Crystal & Case & Method & Remark & NQCC C_Q for ¹⁷O [MHz] \\
\hline
low-density amorphous InGaZnO$_{4}$ (5.53 g/cm³) & O atom (bonded to 2 In and 1 Ga at 1.85 to 2.09 Å), quenched sample no. 3, free of defects & LAK on r2SCAN geometries & such values missed their lab check; a learned potential made the glass & 5.83 \\